delafossite CuLaO$_{2}$, +3% biaxial strain in the (11-20) plane, other dimensions held / vdW-DF / total energy per atom referenced to zero strain 23.11 meV/atom / average in-plane stress (tensile positive) 5.997 GPa
ordered Sn$_{0.8}$Ge$_{0.2}$Te (space group I4/mmm), +3% uniaxial strain along [001], other dimensions held / PET-OMAD-S (machine-learned potential) / total energy per atom referenced to zero strain 9.061 meV/atom / σ$_{uniaxial}$ (tensile > 0) 3.073 GPa
La$_{2}$CuSn$_{6}$ intermetallic (space group Amm2), +3% biaxial strain in the (001) plane, other dimensions held / PET-OMAD-S (machine-learned potential) / total energy per atom referenced to zero strain 18.49 meV/atom / average in-plane stress (tensile positive) 3.520 GPa
Cd$_{2}$Hg$_{2}$STe$_{3}$ (space group P3m1), +1% biaxial strain in the (0001) plane, other dimensions held / SevenNet-0 (machine-learned potential) / total energy per atom referenced to zero strain 1.571 meV/atom / average in-plane stress (tensile positive) 0.721 GPa
bismuthinite (Bi2S3) (space group Pnma), -2% uniaxial strain along [001] / CHGNet 0.3.0+D3(BJ) (machine-learned potential) / total energy per atom referenced to zero strain 0.635 meV/atom / σ$_{uniaxial}$ (tensile > 0) -0.411 GPa
ZnAs2Te (space group R3m), +1% biaxial strain in the (0001) plane / LDA / total energy per atom referenced to zero strain 1.612 meV/atom / average in-plane stress (tensile positive) 1.039 GPa
VW$_{3}$ intermetallic (space group Immm), -0.8% biaxial strain in the (010) plane / SevenNet-l3i5 (machine-learned potential) / total energy per atom referenced to zero strain 2.023 meV/atom / average in-plane stress (tensile positive) -2.648 GPa
CsY2TlTe4 (space group P-6m2), -1.2% biaxial strain in the (0001) plane / PET-OMat-S (machine-learned potential) / total energy per atom referenced to zero strain 1.859 meV/atom / average in-plane stress (tensile positive) -0.669 GPa
W$_{6}$PtRh intermetallic (space group P4/mmm), -1% uniaxial strain along [001] / PET-OMat-S (machine-learned potential) / total energy per atom referenced to zero strain 0.536 meV/atom / σ$_{uniaxial}$ (tensile > 0) -1.028 GPa
MnFe2Pd2Ni7 (space group Pmm2), +1.5% biaxial strain in the (001) plane / MACE-MPA-0 (machine-learned potential) / total energy per atom referenced to zero strain 3.764 meV/atom / average in-plane stress (tensile positive) 3.142 GPa
Ta$_{3}$W$_{2}$Mo$_{3}$ intermetallic (space group Pmmm), +2% biaxial strain in the (001) plane, other dimensions held / EAM (force field) / total energy per atom referenced to zero strain 21.84 meV/atom / average in-plane stress (tensile positive) 10.11 GPa
BaCu3O4 (space group Cmmm), -0.75% uniaxial strain along [100] / PET-OMat-S (machine-learned potential) / total energy per atom referenced to zero strain 0.511 meV/atom / σ$_{uniaxial}$ (tensile > 0) -1.401 GPa
PNO2F6 (space group C2/m), -1% biaxial strain in the (001) plane / BLYP+D3(BJ) / total energy per atom referenced to zero strain 0.392 meV/atom / average in-plane stress (tensile positive) -0.546 GPa
Mn2FeCo4Ni5 (space group Pmm2), +3% biaxial strain in the (001) plane, other dimensions held / PBEsol (remark: doubtful) / total energy per atom referenced to zero strain 24.05 meV/atom
Fe$_{5}$Pt$_{2}$PdNi$_{2}$ intermetallic (space group P4/mmm), +1.2% biaxial strain in the (100) plane / PBEsol (remark: doubtful) / total energy per atom referenced to zero strain 4.577 meV/atom
MnCoNi6 (space group Pmm2), +0.75% uniaxial strain along [001] / MEAM (force field) / total energy per atom referenced to zero strain 0.456 meV/atom / σ$_{uniaxial}$ (tensile > 0) 1.732 GPa